First-principles data

formula  space group  case  method  remark  result
arsenopyrite-type RhSb<sub>2</sub>  -  -  r2SCAN+SOC  The undoped crystal's own electrons and holes change the coefficient by 10 μV/K or more up to 10¹⁹ per cm³ at 300 K, up to 10²⁰ at 600 K and up to 10²⁰ at 900 K, and the second set's often at heavier doping and lower temperature too. Those values, of which some even have their sign reversed, hang on the gap, and on giving electrons and holes the same relaxation time. HSE06 gives these bands a gap of 0.14 eV  undoped conductivity over relaxation time (300 K) 0.52 ×10¹⁸ per Ω m s; undoped conductivity over relaxation time (600 K) 3.9 ×10¹⁸ per Ω m s; undoped conductivity over relaxation time (900 K) 10 ×10¹⁸ per Ω m s
Mg<sub>2</sub>HfTiN<sub>4</sub>  No. 10  -  HSE06+SOC  -  undoped Seebeck coefficient (900 K) -223 μV/K
Cd2ZnTe2Se  Cmc21  holes  HSE06+SOC  -  Seebeck coefficient at 600 K (doping 1e+18 per cm³) 547 μV/K; Seebeck coefficient at 600 K (doping 1e+19 per cm³) 354 μV/K; Seebeck coefficient at 600 K (doping 1e+20 per cm³) 187 μV/K; Seebeck coefficient at 600 K (doping 1e+21 per cm³) 60 μV/K
SrBiO3  P21/c  at 300 K  DFT (r2SCAN)  -  lattice thermal conductivity 1.9 W/(m K); isotopically pure lattice thermal conductivity 1.9 W/(m K); lattice thermal conductivity in 100 nm grains 1.6 W/(m K); lattice thermal diffusivity 0.81 mm²/s; isochoric heat capacity 2.33 MJ/(m³ K); heat capacity weighted anharmonic linewidth percent of frequency 5.6